Computed values

r²SCAN gives SrRhPtSn2(103) surface (space group P4/nmm) a surface energy σ of 0.96 J/m2. r²SCAN predicts that In3AlP4(110) surface (space group I-42m) has a surface energy σ of 0.80 J/m2.